Simulation summary

## protonolysis reaction Ta(CH3)3Cl2(g) + PH3(g) → Ta(CH3)3(PH2)Cl(g) + HCl(g)
transition-state theory with Eckart tunneling on PW6B95-D3(BJ)//ωB97X-D3(BJ) results
remark: the same calculation in ωB97M-V missed its lab check on rates
log10(k_∞/cm³ molecule⁻¹ s⁻¹) at 100 °C: -33.5
log10(k_∞/cm³ molecule⁻¹ s⁻¹) at 200 °C: -29.2
log10(k_∞/cm³ molecule⁻¹ s⁻¹) at 300 °C: -26.4
log10(k_∞/cm³ molecule⁻¹ s⁻¹) at 400 °C: -24.3

## O vacancy with 2 H atoms added near the interface between Al2O3 and GaN(0001), Ga-face (0001) GaN/a-Al2O3 interface 1, 1.1 Å into the Al2O3
HISS results
remark: one site in one model; the passivant doesn't stay bonded at the defect; includes a wider rearrangement of the stack; the same calculation in HSE06 missed its lab check
E_t − E_v (+4/+2), GaN: 1.24 eV

## ZnF2(101), reaction Zn* + 2 F* + 2 SiCl4(g) → Zn vacancy + ZnCl2(g) + 2 SiFCl3(g) at a top Zn atom (originally bonded to 5 F), A = 1.32 nm² per surface cell
RPBE//r2SCAN+rVV10 results
remark: r2SCAN+rVV10 missed its lab check on which materials etch
ΔE_rxn per atom removed (overall reaction): -0.09 eV

## complex of Zr(SiHCl2)F3 with HF resulting from gas-phase silyl group transfer between ZrF4 and SiH2Cl2, singlet spin state
ωB97X-D3(BJ) results
ΔS with respect to the free reactants at 298 K and 1 bar: -134.5 J/(mol K)
total Hirshfeld charge of the reactant 1 fragment: -0.08 e

## cubic AlOs (space group Pm-3m), Fe replacing Os (FeOs)
optB86b-vdW on r2SCAN geometries results
remark: not checked against measurements
dissolution energy of Fe with elemental bulk Fe and Os as reference states: 0.34 eV

## magnesium-doped InSb (F-43m) with a dopant concentration of 4.5×10²⁰ atoms/cm³ (3.12% of the indium replaced), neutral dopants in a periodic supercell, lattice constants fixed at the undoped r2SCAN+rVV10 values, without SOC
LAK on r2SCAN geometries results
remark: not checked against measurements
cell volume times rms matrix element of the dopant potential between valence states separated by 0.48 Å⁻¹ and lying 0.25 eV from the band edge: 20 eV Å³

## amorphous indium gallium oxide with an atomic In:Ga ratio of 1:1, In atom (bonded to 5 O; 3.09 Å from the defect) at interstitial H (charge +1; as a hydroxyl; nearest metals In at 2.5 Å, Ga at 2.7 Å, In at 2.7 Å, In at 2.8 Å and Ga at 2.9 Å)
r2SCAN results
remark: not checked against measurements; a learned potential made the glass; without the cell's charged background, about 0.2 eV higher per unit of positive charge; with the core hole its sign may differ
In 1s binding energy shift without final-state effects, relative to the In average in the defect-free film: 0.40 eV
In 1s binding energy shift without final-state effects, relative to the same atom in the absence of the defect: 0.03 eV

## (2×1)-reconstructed Si(100) surface with each dimer atom capped by one H, Cl atom (bonded to Si of the surface) of adsorbed atomic Cl, surface coverage 0.85 nm⁻²
PBEsol ΔSCF on r2SCAN+rVV10 geometries results
remark: not checked against measurements; a bond of the surface opens
Cl 2p3/2 XPS chemical shift referenced to the Cl atom bonded to H in the free HCl molecule: -3.47 eV

## amorphous multicomponent oxide with In, Ga and Zn cations in a mole ratio of 3:1:2, O atom (bonded to 2 In, 1 Ga and 1 Zn; 2.71 Å from the defect) at interstitial H (charge +1; as a hydroxyl; nearest metals Zn at 2.4 Å, In at 2.5 Å, Zn at 2.7 Å, In at 2.8 Å and Ga at 2.8 Å)
r2SCAN results
remark: such values missed their lab check; a learned potential made the glass
¹⁷O quadrupolar coupling constant C_Q: 3.20 MHz
asymmetry parameter of the nuclear quadrupole interaction: 0.55

## cubic Sc2O3 (space group Ia-3), Sn migration by the interstitial mechanism, path: the lowest for long-range travel, charge +4
r2SCAN results
remark: not checked against measurements
E_m: 2.51 eV

## wurtzite GaN, Be–vacancy defect pair (BeGa–VGa), total magnetic moment 1 μB for q = +1 and 0 μB for q = 0, metastable configuration at q = 0
DD-r2SCAN + one-dimensional multiphonon theory with HSE06 coupling results
remark: the same atoms are lower as another defect; other routes probably dominate; such values missed their lab check badly, and real capture can be far faster
σ_n (direct multiphonon, 300 K, q = +1): 2e-19 cm²

## amorphous multicomponent oxide with In, Ga and Zn cations in a mole ratio of 1:4:1, Ga atom (bonded to 4 O; 3.30 Å from the defect) at interstitial H (charge +1; as a hydroxyl; nearest metals Ga at 2.4 Å, Ga at 2.4 Å, Ga at 2.8 Å, Zn at 2.9 Å and Ga at 3.0 Å)
r2SCAN results
remark: such values missed their lab check; a learned potential made the glass
⁷¹Ga QCC (C_Q): -17.3 MHz
asymmetry parameter of the nuclear quadrupole interaction: 0.85

## dissociation of adsorbed SiHI into SiH* and I* on Si-terminated Mo5Si3(110)
RPBE//rev-vdW-DF2 results
remark: not checked against measurements
surface reaction energy ΔE, each adsorbate in its own cell: -0.47 eV

## hydrogenated amorphous carbon with 36 atomic percent hydrogen (simulated as C96H54), reaction C=C + NH3 → C(NH2)-CH of one molecule with one C=C bond, at one 1.35 Å bond picked as typical, with the attacked C bonded to 3 C, and the double bond's other C to 1 H and 2 C at angles of 120° and 124° to the bond, at the transition state
r2SCAN+rVV10 results
remark: the glass is a bond-switching model
Bader atomic charge Q of the attacked carbon centre: 0.28 e
Bader charge of the double bond's other C: -0.25 e
Bader charge q of the N from the incoming molecule: -1.16 e
Bader charge q(H) of the transferred atom: 0.45 e

## diamond-cubic Ge (space group Fd-3m), C–N defect pair (CGe–NGe), total magnetic moment 0 μB for q = -1 and 1 μB for q = -2, metastable configuration at q = -1
DD-r2SCAN results
remark: it has rearranged away from the named sites; one charge is never the lowest (negative U); depends on the cell's size; other motions may carry the capture; such barriers missed their lab check, and real ones can be far lower
Marcus hole-capture barrier, q = -2: 0.40 eV

## O_i in a-In-Ga-O (In:Ga = 1:5), charge 0, as a peroxide ion, with O bonded to Ga at 1.87 Å, Ga at 2.12 Å, and O bonded to Ga at 1.89 Å
r2SCAN results
remark: a learned potential made the glass
d(O–O): 1.459 Å
largest harmonic vibrational wavenumber with only the defect atoms free to move: 934 cm⁻¹
mean QTAIM charge of those O atoms: -0.71 e

## initially bare α-MoO3(010) slab carrying 1.5 adsorbed HBr per nm², A = 1.29 nm² per surface cell
HSE06//r2SCAN+rVV10 results
remark: the slab may be too thin
valence band maximum of the slab's upper half relative to vacuum: -8.29 eV
LUMO energy of the top half of the slab with respect to the vacuum level: -6.34 eV

## 4H-CSi, complex formed by S replacing C and vanadium replacing Si, 4H polytype, charge +2, spin 1/2, on the quasi-cubic site of C and the quasi-cubic site of Si, about Cs symmetry, nucleus: Si with 4 C at 1.86 to 1.90 Å, 3.23 Å from the atom with the most spin, mean of 2 alike
r2SCAN on HSE06 geometries results
site spin magnetisation (Voronoi-cell integration): 0.004 electrons

## alpha-Ga2O3 (space group R-3c), interstitial Cu (Cu_i), q = +1, defect density 1×10²⁰ cm⁻³, without phonon-carrier scattering
r2SCAN + T-matrix and Boltzmann transport results
remark: this method missed its lab check on dopants that give free carriers; the defect's scattering is probably a little low; rough, as an atom is too loosely held to be harmonic
average defect scattering rate of 1.5 THz phonons from the force-constant difference alone: 3.9 ns⁻¹
average defect scattering rate of 2 THz phonons from the force-constant difference alone: 69 ns⁻¹
average defect scattering rate of 3 THz phonons from the force-constant difference alone: 86 ns⁻¹
average defect scattering rate of 4 THz phonons from the force-constant difference alone: 100 ns⁻¹
average defect scattering rate of 6 THz phonons from the force-constant difference alone: 110 ns⁻¹
average defect scattering rate of 8 THz phonons from the force-constant difference alone: 160 ns⁻¹

## α-CaF2, vacancy–F defect pair (Vac_Ca–F_i), minimum-energy configuration at every charge state
DD-r2SCAN results
remark: not checked against measurements
relaxation volume in charge state 0: 11.0 Å3

## tetragonal AlN2Ti (space group I41/amd), interstitial C (C_i), C_N plus the kicked-out N atom, p_CH4 = p_H2 = 1 bar, competing compounds not considered
r2SCAN+rVV10 on rescaled r2SCAN geometries results
remark: not checked against measurements
log₁₀ c_eq (dissolved C atoms per host atom, T = 100 °C): -70.9
log₁₀ c_eq (dissolved C atoms per host atom, T = 400 °C): -37.0
log₁₀ c_eq (dissolved C atoms per host atom, T = 800 °C): -21.1

## La2Si2O7 in the amorphous state, one H2O molecule, site of lowest insertion energy in one supercell, nearest atom of the unperturbed glass 2 Å from its center, tightest contact H–O 1.51 Å
r2SCAN on r2SCAN+rVV10 geometries results
remark: not checked against measurements; a learned potential made the glass; bonds of the glass change; for the intact gas, which may also react with the glass
ΔE_sol (free gas → dissolved state, negative if exothermic): -0.82 eV

## amorphous In-Ga-Zn oxide (In:Ga:Zn = 2:1:3), O atom (bonded to 2 In and 2 Zn at 1.93 to 2.19 Å), defect-free, quenched sample 7
LAK on r2SCAN geometries results
remark: such values missed their lab check; a learned potential made the glass; the sign means little, as η is near 1
¹⁷O quadrupolar coupling constant C_Q: 2.15 MHz

## thermal ALD of CuAl2 on Al/Cu-terminated θ-CuAl2(101) from [CuI]3, then AlH(CH3)2, doses: 10 Pa for 2 s then 100 Pa for 10 s, with 5 s purges
a mean-field microkinetic model on rev-vdW-DF2 (worse than guessing on published processes) results
remark: this model missed its lab check; growth may be false or begin too cold, as the functionals may put it too far downhill; growth from the precursor alone may be false; saturation is unsure, as dense layers rebuild the surface; unlimited, CVD-like growth from an endless supply of gas, off the film's composition; the co-reactant alone keeps depositing its own metal
net areal density of Al atoms added per cycle at 200 °C: 70000 atoms/nm²
net areal density of Cu atoms added per cycle at 200 °C: 2000 atoms/nm²
net areal density of Al atoms added per cycle at 300 °C: 1.6e+06 atoms/nm²
net areal density of Cu atoms added per cycle at 300 °C: 43000 atoms/nm²
net areal density of Al atoms added per cycle at 400 °C: 4e+06 atoms/nm²
net areal density of Cu atoms added per cycle at 400 °C: 150000 atoms/nm²

## p(2×2) asymmetric-dimer phase of clean Si0.5Ge0.5(100), surface Si atom (bonded to 2 Si and Ge, and to F of the adsorbate; 0.4 Å below the adsorbate-free surface's top heavy atom) beside reacted ClF3 (split into Cl (on Ge) and 3 × F (on Si)), surface coverage 0.82 nm⁻²
r2SCAN on r2SCAN+rVV10 geometries results
remark: one random arrangement of the alloy; other products may be lower
ground-state partial charge on Si from Bader analysis: 0.87 e
QTAIM charge of Si in the presence of the core hole, including the hole's charge: -0.04 e

## layered hexagonal (held flat) AlN with Ca on 16.7% of the cation sites and Zr on 16.7% of the cation sites, clamped to the wurtzite phase's (0001) plane at +3% biaxial strain, one quasi-random Al32Ca8Zr8N48 cell
LDA results
remark: the same calculation in HSE06 missed its lab check
computed E_gap (counting any defect levels): 0.57 eV

## Cl-loss channel forming CrOCl3⁻ in DEA to gaseous CrOCl4
CCSD(T)//ωB97X-D3(BJ) results
remark: not checked against measurements; some of this molecule's thresholds have a large triples correction
minimum energy thermochemically required for the reaction at 0 K: -3.73 eV

## BaZrO3 (perovskite, 8 f.u. cell, 1 C in place of Zr), stress-free, space group Cm, pseudocubic axes a ≤ b ≤ c, single domain at 0 K and fixed strain
PBEsol results
remark: the same calculation in r2SCAN+rVV10 missed its lab check; the cell is polar, so this may be a frozen ferroelectric's response
average total (electronic + ionic) dielectric constant: 41.7
total (electronic + ionic) dielectric constant along a: 39.1
static permittivity ε_b: 43.0
static dielectric constant along c: 43.0

## 3C-GaP, Ta replacing Ga (TaGa), charge 0, spin 1, about Td symmetry, nucleus: Ta with 4 P at 2.42 to 2.43 Å, part of the defect and with the most spin
PBEsol on HSE06 geometries results
remark: transition-metal guests' couplings missed their lab check; much of the isotropic part may be the PAW potential's error; the PAW potential made test molecules' isotropic parts too large; the orbital term is left out, and may be large; the isotropic part lacks core polarization
Fermi contact term of the ¹⁸¹Ta hyperfine coupling: -77.6 MHz

## the reaction Si2H6* + Cl* → SiH3SiH2* + HCl* on Si-terminated CoSi2(111) precovered with 9.0 Cl per nm², 1.12 nm² cell
harmonic transition-state theory on rev-vdW-DF2 results
remark: this method missed its lab check on clean surfaces' barriers; the surface itself rearranges; the layer rearranges into a higher form than its reference, and a lower one may exist; the barrier may be too high, as the path starts above the reactants' lowest state; may include a further rebuilding of the surface
log10(k_f/s⁻¹) at 200 °C, per site at unit coverages: -12.6
log10(k_f/s⁻¹) at 300 °C, per site at unit coverages: -8.4
log10(k_f/s⁻¹) at 400 °C, per site at unit coverages: -5.5

## amorphous multicomponent oxide with In, Ga and Zn cations in a mole ratio of 2:3:1, O atom (bonded to 1 Ga and 2 Zn; 2.76 Å from the defect) at an O vacancy holding one H (charge -1; as H on metal; the missing O was bonded to 2 In and 1 Ga; nearest metals In at 1.6 Å, Ga at 2.4 Å, In at 2.4 Å, Ga at 2.8 Å and Zn at 3.1 Å)
LAK on r2SCAN geometries results
remark: such values missed their lab check; a learned potential made the glass; metals trap two of the electrons, and in HSE06 such forms are almost never as stable as charge +1
¹⁷O quadrupolar coupling constant C_Q: 4.99 MHz

## calcium and titanium co-doped zinc blende Al0.67Sc0.33N, 2.08 at.% Ca and 2.08 at.% Ti on the cation sublattice, relaxed lattice parameters and positions (zero stress), one Al30Sc16TiCaN48 SQS, no configurational averaging
LDA results
remark: not checked against measurements
energy referenced to the wurtzite polymorph: 119.7 meV per formula unit